First-principles data

Calculations on the first intermediate of the wet-etch step in which aqueous H2SO4 breaks the Si-N bond of the silicon nitride cluster SiF3-N(SiH3)2 (3 further explicit waters, etchant at 1 mol/L, its parts already together, associative path; at this point: adduct) with ωB97M-V/SMD//B3LYP-D4 yield a Wiberg index of the scissile Si–N bond to the leaving group of 0.76, an IAO net charge q(Si) of the central atom of 1.98 e, an intrinsic atomic orbital (IAO) charge of the departing nitrogen of -1.34 e and a Wiberg bond order (WBO) of the new silicon–oxygen bond of 0.54.